According to ωB97X-D3(BJ), RhF6 + (CH3)2NNH2 → Rh(CH3N(CH3)NH)F5 + HF (protonolysis, gas phase) has a Rh–F bond distance (reacting bond, first reactant) of 1.81 Å, a Mayer bond order of the reacting Rh-F bond in the first reactant of 0.90, a first reactant's Hirshfeld charge on rhodium of 1.05 e, a d(H–N) of the reacting bond in the second reactant of 1.01 Å and a Mayer bond order in reactant 2 of the H–N bond involved in the reaction of 0.99.